Crystal & System & Functional & Remark & ¹⁷O QCC (C_Q) [MHz] & EFG asymmetry parameter η \\
\hline
amorphous phase of In-Ga-Zn-O with 1:2:1 cation stoichiometry & O atom (neighbours Ga at 1.81 Å (which has 5 O), Zn at 1.93 Å (4 O), In at 2.15 Å (5 O); 2.72 Å from the defect) at an O vacancy holding two H (charge 0; as two H on metals; the missing O was bonded to 2 In, 1 Ga and 1 Zn; nearest metals Zn at 2.1 Å, In at 2.2 Å, Ga at 2.3 Å, In at 2.4 Å and In at 3.3 Å) & LAK on r2SCAN geometries & such values missed their lab check; a learned potential made the glass & -2.24 & 0.78 \\